Simulation summary

compound & space group & case & method & remark & result \\
\hline
orthorhombic PtLa2Ge3 & #25 & K replacing La (next to 8 Ge and 4 Pt), 1 in 8 & WC & - & D(E) averaged from about 0.4 eV below to about 0.4 eV above E_F 0.459 states/eV per atom \\
Ga4AsSb3 & P-4m2 & neutral Sb-on-As antisite, 32-atom cell, from the pure elements & N12 & doubtful: it includes the strain energy of another functional's geometry & E_f 0.22 eV \\
TiMnS4 & C2/m & - & rVV10 & - & magnetic moment 0.49 Bohr magnetons per atom \\
triclinic CuSc2S2Te2O14 & #2 & - & optPBE-vdW & - & largest single-site spin moment (m_max) 0.612 Bohr magnetons \\
monoclinic GaZnCuSe3 & #8 & - & HSE & - & mean atomic volume 22.5 Å³ per atom \\
monoclinic AuMn2CrN & #3 & Sb replacing Au, 1 in 6 & r²SCAN & doubtful & substitution energy E_sub 1.07 eV \\
rhombohedral WVNb2C3 & #160 & neutral Nb self-interstitial, 28-atom cell & GGA-PBEsol & doubtful: a label or description may not fit the structure that was computed & D(E) averaged from about 0.4 eV below to about 0.4 eV above E_F 0.459 states/eV per atom \\
W2Ru3Ir3 & P-6m2 & Mo substituting for W (site 1 of 2), 1 in 6 & HSE & - & D(E) averaged from about 0.4 eV below to about 0.4 eV above E_F 0.331 states/eV per atom \\
hexagonal Al6ZrSc2 & #191 & - & MS-B86bl & - & D(E) averaged from about 0.4 eV below to about 0.4 eV above E_F 0.361 states/eV per atom \\
InGaAl2N4 & P3m1 & C substituting for N (site 7 of 8), 1 in 24 & HSE & - & theoretical HOMO-LUMO energy gap ΔE_HL 0.000 eV \\
monoclinic Cu2Ge3O8(1 1 0) surface & #12 & 9.7 Å film & HISS & not the ground state; doubtful: it includes the strain energy of another functional's geometry & specific surface energy 1.13 J/m^2 \\
MgHg2STe2 & Cm & - & rVV10 & - & theoretical HOMO-LUMO energy gap ΔE_HL 0.039 eV \\